At the r2SCAN+D4 level, HfMoO4(SeO3) [P1] shows an effective electron mass mn* in the direction of lowest mass of 2.75 m0, an electron effective mass in the heaviest direction of 6.90 m0, an electron density-of-states effective mass of 4.47 m0, a vertical energy gap from the conduction band edge to the next band up of 0.25 eV, a minimum energy separation to the next conduction band for states near the CBM of 0.17 eV and a minimum eigenvalue of the hole effective-mass tensor of 2.60 m0. According to r2SCAN, Sc2Al3Si [Pmma] has a calculated E_gap of 0.00 eV. At the r2SCAN level, PtGaAl [F-43m] shows a volume of 17.2 A^3/atom. At the PBE level, LiScS2 [I41/amd] shows a heat of formation of -1.77 eV/atom. According to PBE, TiNbO2 [R-3m] has a volume of 12.0 A^3/atom. According to PBE, NaHg2O2I [P6222] has a net spin moment of 0.00 μB/atom. At the r2SCAN level, CsRuF3 [P4/mmm] shows a net spin moment of 0.00 μB/atom. According to the Wannier-Mott model (on r2SCAN's masses and permittivity), indium(I) chloride [Cmcm] has a calculated exciton binding energy Eb accounted for in the optical band gap of 0.08 eV. According to r2SCAN, DyNbRh6 [Fm-3m] has a heat of formation of -0.56 eV/atom. According to r2SCAN, MnBe2 [Fd-3m] has an incompressibility of 107 GPa. According to r2SCAN+U, Li2GaCrO4 [P2/c] has a volume of 8.8 A^3/atom. According to r2SCAN, HfCo5 [P6/mmm] has a theoretical density of 10.26 g/cc, an energy above the lowest-energy combination of other phases of 90 meV per atom, a cohesive energy (E_coh) of 5.08 eV/atom and a density of states at the Fermi energy of 1.05 per eV per atom.